Simulation summary

[LAK on r2SCAN geometries] amorphous In-Zn oxide (In:Zn = 5:1), O atom (bonded to 3 In and 1 Zn at 2.05 to 2.28 Å), defect-free, quenched sample 2 (remark: such values missed their lab check; a learned potential made the glass): ¹⁷O NMR quadrupolar coupling parameter C_Q = 2.91 MHz